Simulation summary

crystal  symmetry  system  functional  remark  result
DyPS₄  I4₁/acd, No. 142  Dy vacancy defect, 8a position with (x, y, z) = (0, 0.25, 0.38)  r²SCAN with HSE06 band edges  further charges may be stable  PL FWHM (300 K, electron capture, initial charge +1) 0.54 eV
InMg₃Pd₄(101) surface  I4/mmm, No. 139  Pd-terminated, with Mg, Pd and In beneath and, on the other side, Mg-terminated, with Pd, Mg, Pd and In beneath  r²SCAN  -  averaged surface energy E_surf 1.31 J/m2; directionally averaged mean tensile surface stress f 1.2 N/m
Mg₂Sb₂Sr  P3̄m1, No. 164  Sr self-interstitial, growth conditions most conducive to defect formation  r²SCAN+rVV10 with HSE06 band edges  further charges may be stable  formation energy E_f of the defect with charge +2 for a Fermi level at the top of the valence band -0.28 eV; formation energy E_f of the defect with charge +1 for a Fermi level at the top of the valence band 1.12 eV; formation energy E_f of the defect with charge 0 for a Fermi level at the top of the valence band 2.60 eV
HfSiTe  P4/nmm  -  r²SCAN+rVV10  -  E_exf 27.4 meV/Å^2; exfoliation energy 61 meV atom⁻¹; monolayer DOS at EF 0.22 per eV per atom; monolayer work function 4.81 eV; out-of-plane distance between a layer's outermost nuclei 6.98 Å